Calculated properties

formula, system, method, remark, "V_5 − V_4 (mean electrostatic potential at each layer's atoms, layers numbered from the bottom) [mV]", upward e⁻ transfer (layer 4 → layer 5) [×10¹² cm⁻²]
5-layer stack of WSe2 in AbA BcB CbC BcB AbA stacking, "bottom-up stacking notation, uppercase anions", r2SCAN+rVV10, not checked against measurements, 39.4, -1.33
a 5-layer stack of MoS2 in AbA BaB CbC BcB CbC stacking, "sites lettered from the bottom, anions in capitals", r2SCAN+rVV10, not checked against measurements, -7.5, 0.07